With PBEsol, we obtain for Si: silicon with 2 C and 1 O added, and 2 Si removed, structure 2c6983 an E − E_initial of -2.22 eV.
With HSE06, we obtain for monoclinic CsAg(NO3)2 [C2/m] a calculated bandgap of 4.49 eV.
With r2SCAN+rVV10, we obtain for tetragonal Li4TiS4 [I-42m] a mean atomic volume of 20.1 A^3/atom.
Calculations on HfO2: polar orthorhombic HfO2 with 3 O removed, in charge state +2, structure 25e48f with PBEsol yield an E − E_initial of -0.54 eV.
With the study of doping limits (r2SCAN, against HSE06's band edges), we obtain for monoclinic K3BN2 [P21/c] an n-type Fermi-level pinning position below the conduction band edge of 0.57 eV.
With r2SCAN, we obtain for orthorhombic Sr2CeO4 [Pbam] a magnetic moment per atom of 0.00 μ_B/atom.
With PBEsol, we obtain for Ni31Ge6Si6 [P321] a magnetic moment per atom of 0.00 μ_B/atom.
Calculations on zinc-doped GaAs with a dopant concentration of 10^19.3 cm⁻³, annealed at 400 °C after growth at 600 °C, an anion share of 0.2 and a hydrogen partial pressure of 10^−1 bar with r2SCAN (remark: in holes, at the solubility limit) yield a log₁₀ of the upper limit on doping in cm⁻³ of 19.85.
With r2SCAN, we obtain for cubic NbRh3B [Pm-3m] a ΔE_f of -0.30 eV per atom.
Calculations on the trigonal Bi2O3 (11-22) surface [P-3m1] with r2SCAN+rVV10 yield a specific surface energy of 0.45 J/m^2.
With PBE, we obtain for cubic BaLaAu2 [Fm-3m] a mean atomic volume of 29.3 A^3/atom.
Calculations on Ba2Pt2H [P-6m2] with r2SCAN yield a ΔE_f of -0.79 eV per atom.